Computed values

r2SCAN-D4//ωB97X-D3(BJ) gives the gas-phase dissociative electron attachment e⁻ + GaCl2(NEt2) → GaCl2⁻ + NEt2 (remark: not checked against measurements) a thermochemical threshold energy at 0 K of -0.07 eV.
PBE0-D3(BJ)/SMD//B3LYP-D4 predicts that aqueous Si-N acid hydrolysis of Si(NH2)(OH)2-NH2 (SiN cluster model) with H3O⁺ (explicit solvation by 3 further H2O, 1 mol dm⁻³ etchant, by an associative mechanism) (remark: this method missed its lab check; in ωB97M-V/SMD it lies below a neighboring minimum, so is no barrier from that side) has a Gibbs energy of the second transition state relative to the separated reactants (H transfer, 25 °C) of -13.0 kJ/mol and a Gibbs energy of the third transition state relative to the separated reactants (2 H transfers, 25 °C) of -13.6 kJ/mol.
HSE06 + Boltzmann transport with a constant mean free path predicts that B3C2Nb4 (Cmcm) (r²SCAN meta-GGA geometry, axes labelled b, a, c from longest to shortest) (remark: not checked against measurements) has a transverse orbital magnetoresistance Δρ/ρ (averaged over three axes, with field times mean free path at 100 T nm) of 4.4 %, a transverse orbital magnetoresistance Δρ/ρ (averaged over three axes, with field times mean free path at 1000 T nm) of 87 %, a longitudinal orbital magnetoresistance Δρ/ρ (averaged over three axes, with field times mean free path at 100 T nm) of 2.2 % and a longitudinal orbital magnetoresistance Δρ/ρ (averaged over three axes, with field times mean free path at 1000 T nm) of 22 %.
r2SCAN with HSE06 band edges predicts that Ca on Ge's site in diamond-cubic Ge (Fd-3m) (remark: a further charge may be stable; this method missed its lab check) has a highest stable charge of 0.00 e and a lowest stable charge of -2 e.
PBEsol ΔSCF on r2SCAN geometries predicts that F on O's site next to Ga on Sn's site in rutile SnO2 (P42/mnm) (charge 0, atom: F with 2 Sn at 2.14 to 2.16 Å, 1 Ga at 2.29 Å and 1 O at 2.59 Å, part of the defect) (remark: such values missed their lab check, which had only other elements) has a core-level F 1s binding-energy shift (relative to F on O's site at charge +1) of -0.77 eV.
r2SCAN on PBEsol geometries gives Zn on Mo's site at the ⟨100⟩ edge dislocation in Mo (Im-3m) (Burgers vector ⟨100⟩, line along ⟨011⟩, glide plane (011), one defect per 8.9 Å of line) (remark: this method missed its lab check in other metals) a binding energy to the dislocation (positive if they attract) of 1.28 eV.
ωB97M-V/C-PCM//B3LYP-D4 with no outer waters and a literature proton hydration energy gives the aqueous equilibrium [Al(C2H5NO2)(OH)(H2O)4]²⁺ ⇌ [Al(C2H4NO2)(OH)(H2O)3]⁺ + H2O + H⁺ (ligand, in any protonation state: glycinate) (remark: the same calculation in ωB97M-V/SMD missed its lab check) a pKa at 25 °C of -3.8.
rev-vdW-DF2 predicts that the N penetration TS at ZrSi2(021) (Si-terminated) (axes c < a < b, 1.6 N atoms/nm², between its most stable site on the surface and that up to 2.58 Å deep) has a largest displacement of a host atom of 1.53 Å and a strain energy of the host lattice of 1.69 eV.
PBEsol ΔSCF on HSE06+D3(BJ) geometries predicts that a Si atom (bonded to 4 O at 1.61 to 1.63 Å; 7.3 Å into the amorphous SiO2 from the interface) in a stack of a-SiO2 on monolayer MoS2 (remark: atoms' shifts narrowly missed their lab check; one small model of the interface; the frozen core made Si's shifts 12% too large in test molecules) has a core-level Si 2p binding-energy shift (relative to the mean line inside the amorphous SiO2) of 0.08 eV, an initial-state part of the Si 2p shift (relative to the mean line inside the amorphous SiO2) of 0.08 eV and a final-state (screening) part of the Si 2p shift (relative to the mean line inside the amorphous SiO2) of 0.00 eV.
transition-state theory on r2SCAN+rVV10 gives the reaction N-[C3H7Cl2Si]* + Ru(EtCp)2 → N-Ru(EtCp)* + [C3H7Cl2Si]EtCp (Ru(EtCp)2 = bis(ethylcyclopentadienyl)ruthenium) at a full inhibitor layer of trichloro(propyl)silane (bound by Si(nPr)Cl3 + H* → SiC3H7Cl2* + HCl; 2.6 per nm²), less one molecule per cell, on a-Si3N4 with 4.3 NH2/nm² and 4.3 NH/nm² (1.16 nm² supercell, gas pressure 10 Pa) (remark: not checked against measurements; a spectator ligand has slipped on or left its metal; from a constrained structure, not a true saddle; its edge-sharing tetrahedra may be unusually reactive; one patch of a glass that a learned potential made; the separated products may be too high; the slab has a lower form; with estimated vibrations) a log10 of the net rate per site in s⁻¹, ignoring competing reactions (150 °C) of -37.6, a log10 of the net rate per site in s⁻¹, ignoring competing reactions (250 °C) of -30.7 and a log10 of the net rate per site in s⁻¹, ignoring competing reactions (350 °C) of -26.0.
ωB97M-V//ωB97X-D3(BJ) gives gaseous RhOI (name: iodooxorhodium) a Rh 4d share of the extra electron's orbital in the relaxed anion of 47 %, a Rh 5s share of the extra electron's orbital in the relaxed anion of 30 %, a O 2p share of the extra electron's orbital in the relaxed anion of 20 % and a root-mean-square radius of the extra electron's orbital in the relaxed anion of 1.5 Å.
transition-state theory on rev-vdW-DF2//r2SCAN+rVV10 (no better than guessing on published processes) predicts that the initial uptake of tris(dimethylamino)silane with no inhibitor on bare copper(111) versus amorphous SiO2, OH coverage 4.1 nm⁻² (partial pressure of the precursor: 10 Pa) (remark: this method missed its lab check on sticking probabilities; first steps on ideal surfaces, not a film's selectivity; one patch of a glass that a learned potential made; the slab has a lower form; this approach missed its lab check on selectivity; uptake on Cu(111) may be too high) has a log10 of the uptake rate on Cu(111) over that on SiO2 (150 °C) of 2.6, a log10 of the uptake rate on Cu(111) over that on SiO2 (250 °C) of 2.6 and a log10 of the uptake rate on Cu(111) over that on SiO2 (350 °C) of 2.4.